First-principles data

When the band of the bend of OH bonded to Si (mixed with the Si-O stretch of OH bonded to Si; 2 modes per cell) at the reacting site before the step O-HfCl3* + NH3 → O-HfCl2(NH2)* + HCl (earlier: HfCl4 binds at O-H and loses Cl as HCl) on α-cristobalite SiO<sub>2</sub>(101) surface with 4.9 single silanol groups per nm² (1.6 nm² supercell) is calculated with r²SCAN+rVV10 (remark: such values missed their lab check in r2SCAN+rVV10), the intensity-weighted mean harmonic frequency is 906 cm^-1 and the harmonic wavenumber with deuterium substituted for hydrogen is 722 cm^-1. When the band of the bend of SiH bonded to three Si (the lower in wavenumber of 2 such; one mode per cell) at the reacting site after the step Si2H5* → SiH* + SiH4(g) (at two bonded surface atoms (Si-Si2H5 and Si-H)) on otherwise H-covered Si(110) (1.3 nm² cell) is calculated with r²SCAN+rVV10 (remark: the product may have lower forms), the harmonic frequency ω is 603 cm^-1 and the harmonic wavenumber with deuterium substituted for hydrogen is 455 cm^-1. When the band of the O-H stretch of OH bonded to Hf (one mode per cell) on amorphous HfO<sub>2</sub> with a surface OH density of 6.7 nm⁻² (1.2 nm² supercell) is calculated with GGA-PBEsol (remark: such values missed their lab check in r2SCAN+rVV10; one small patch, and a learned potential made the glass), the harmonic frequency ω is 3746 cm^-1. We ran HSE06 at r²SCAN's lattice on N on C's site next to S on C's site in 4H-SiC (P63mc) (4H polytype, charge +1, Cs symmetry, local vibrational mode: the highest of 2, in a phonon gap) (remark: its lab check passed, but had no case like this) and found that its ω<sub>harm</sub> (96-site cell, 1 k-point) is 706 cm^-1. When the band of the bend of OH bonded to two Al (the 2nd highest in wavenumber of 3 such; 2 modes per cell) at the reacting site before the step O-H* + MoCl5 → O-MoCl4* + HCl on hydroxylated (0001) surface of α-Al<sub>2</sub>O<sub>3</sub> at a bridging OH coverage of 15.3 nm⁻² (1.4 nm² supercell) is calculated with rev-vdW-DF2 (remark: such values missed their lab check in r2SCAN+rVV10; less sure, as it couples to atoms that were held), the intensity-weighted mean harmonic frequency is 787 cm^-1. When the band of the symmetric N-H stretch of NH2 bonded to Hf (one mode per cell) at the reacting site after the step N-HfCl3* + NH3 → N-HfCl2(NH2)* + HCl (earlier: HfCl4 binds at N-H and loses Cl as HCl) on β-Si<sub>3</sub>N<sub>4</sub>(0001) covered with NH<sub>2</sub> (6.0 nm⁻²) and NH (6.0 nm⁻²) (1.5 nm² supercell) is calculated with GGA-PBEsol (remark: such values missed their lab check in r2SCAN+rVV10; the product may have lower forms), the harmonic frequency ω is 3357 cm^-1.